Al2Mg5Ti in C222, no. 21
functional: SCAN
remark: doubtful: it includes the strain energy of another functional's geometry
energy of mixing ΔE_mix (reference states: Ti3Al and Mg3Al, both in space group I4/mmm): 27.84 meV per atom

InPtRhTi in I-4m2, no. 119, fixed ScRhPtIn cell
functional: r2SCAN meta-GGA
D(E) averaged from about 0.2 eV below to about 0.2 eV above EF: 0.688 states/eV per atom
⟨vF⟩: 2.260 10⁵ m/s
free-carrier plasma energy averaged over all directions: 2.377 eV
Drude plasma frequency for light polarized along c: 3.136 eV
ρ0λ averaged over transport directions: 27.66 10⁻¹⁶ Ω m²
ρ × λ parallel to the c axis: 19.10 10⁻¹⁶ Ω m²

Ga2MgSrZn in I-4m2, no. 119
functional: HISS
mean atomic volume: 22.3 A^3/atom

Ti6BP2 in P-62m
functional: r2SCAN meta-GGA
electron-phonon resistivity at 300 K: 25.7 μΩ·cm